Computed values

compound	system	functional	remark	result
the reaction H2* → 2 H* on Mo(110) precovered with 10.7 F per nm²	1.12 nm² cell	harmonic transition-state theory on rev-vdW-DF2	this method missed its lab check on clean surfaces' barriers; an adsorbed state may be short-lived; the layer has a lower arrangement that the search missed	log10 of the forward rate constant in s⁻¹ (200 °C) 10.6; log10 of the forward rate constant in s⁻¹ (300 °C) 11.0; log10 of the forward rate constant in s⁻¹ (400 °C) 11.3
the reaction cyclo[CH(O)CH2CH2CHCHCH]* + O* → cyclo[CCHCH(O)CH2CH2CH]* + OH* on Ru(0001)	-	harmonic transition-state theory on rev-vdW-DF2	this method missed its lab check on barriers	log10 of the forward rate constant in s⁻¹ (200 °C, per site at unit coverages) -3.1; log10 of the forward rate constant in s⁻¹ (300 °C, per site at unit coverages) -0.2; log10 of the forward rate constant in s⁻¹ (400 °C, per site at unit coverages) 1.8; log10 of the backward rate constant in s⁻¹ (300 °C, per site at unit coverages) 5.8